DFT results

At the r2SCAN+rVV10 level, the reaction PH3(g) → PH2* + H* (dissociative adsorption; PH2 goes to the Ga rest atom and H to the Ga adatom) at an adatom and the nearest rest atom (bare Ga and bare Ga) on clean GaN(0001)-2×2 with Ga adatoms (1.05 nm² cell) shows a d(P–Ga) at the TS (bond formed) of 2.36 angstrom, a d(H–Ga) at the TS (bond formed) of 2.07 angstrom, a TS bond length of the P–H bond that is cleaved of 1.72 angstrom and a lower bound on the size of the imaginary frequency along the reaction coordinate at the TS of 873 cm^-1.